F1 O2 Ta1 (Imma) / r²SCAN / unit cell dimension a: 5.615 Å / unit-cell edge length b: 7.666 Å / c-axis lattice parameter: 5.638 Å
Ir1 La2 Pd1 (P4/mmm), (110) face, 5.0 Å film / BLYP (remark: doubtful: it includes the strain energy of another functional's geometry) / specific surface energy: 0.60 J/m2
Ba3Hf2ZrO9 (P-3m1), neutral Ba vacancy (site 1 of 2), 45-atom cell, from the pure elements / HSE06 (remark: doubtful: it includes the strain energy of another functional's geometry) / E_form: 10.42 eV
Ga1 Nb1 Zn1 (P4/nmm), (100) face, 9.2 Å film / HISS / work function Φ: 4.39 eV
RuCu (P-6m2), (11-20) surface, 6.5 Å film / PBEsol / density of states N(E) averaged over approximately EF ± 0.2 eV: 0.987 states/eV per atom
ZrOTe (P4/nmm), sheet, 2 layers / mTASK / average electron effective mass: 0.99 m₀
Al1 Nb2 O8 V1 (Cm) / MVS / largest on-site spin moment: 1.715 μ_B
Cd2HgSTe2 (I-4m2) / r2SCANh / calculated band gap: 0.82 eV
Ca2IrPdZn (Imm2), (100) surface, 8.3 Å film / r2SCAN-L / work function Φ: 3.16 eV
Hf1 O4 Zn2 (Pbam), (010) face, 4.8 Å film / HSE06 / calculated minimum direct band gap: 4.555 eV
In2 Se6 Zn3 (R3) / DSH / calculated maximum bandgap in the neighbourhood of the Fermi energy: 2.150 eV / calculated energy separation between the highest filled and lowest empty states: 2.150 eV
Ag10 In3 Sb2 Sn1 (Pm) / r²SCAN / density of states N(E) averaged over approximately EF ± 0.4 eV: 0.300 states/eV per atom
P2 S6 Ti1 (R3) / rVV10 (remark: without LO-TO splitting) / ω_max(Γ): 546 cm^-1
Y5InGa2 (Fmmm), Hg substituting for In, 1 in 4 / HSE06 / ΔE_sub: 0.26 eV
La4NiGa3 (Pmm2), Y substituting for La (9-fold site), 1 in 16 / SOGGA / density of states N(E) averaged over approximately EF ± 0.4 eV: 1.020 states/eV per atom
Ga1 Lu1 O3 (R-3c) / HSE06 / ΔEf: -2.72 eV atom⁻¹